r2SCAN predicts that Pd3Y2Si2 (space group C2/m, #12) has an electronic DOS at the Fermi energy of 0.49 per eV per atom.

r²SCAN+U predicts that NpTl4O5 (space group I4/m, #87) has a maximum sphere-projected spin moment of 1.05 μ_B.